DFT results

MgNiZnGe [F-43m, no. 216]
functional: r2SCAN meta-GGA
density ρ: 6.45 g cm⁻³
cohesive energy Ec: 2.95 eV atom⁻¹
electronic density of states at the Fermi level N(EF): 0.317 per eV per atom